Computed values

r²SCAN+SOC run on beta-diniobium carbide (remark: doubtful: it includes the strain energy of another functional's geometry) finished: formation energy from the elements = -0.61 eV per atom [observed: Nb2C (Mo2C type, hexagonal, P63/mmc): formation enthalpy = -190 kJ/mol (298 K)]
GGA-PBEsol run on manganese aluminum, (100) film, ~8 Å thick, indexed on the ordered crystal's axes finished: WF = 4.71 eV
GGA-PBEsol run on (0 0 1) monoclinic TaIrO₄ surface in #12, film 12.7 angstroms in thickness finished: computed band gap = 0.18 eV
vdW-DF-cx run on (1 1 0) monoclinic Rh₇In₃ surface in #12, film 7.7 angstroms in thickness (remark: doubtful: it includes the strain energy of another functional's geometry) finished: E_surf = 2.23 J/m2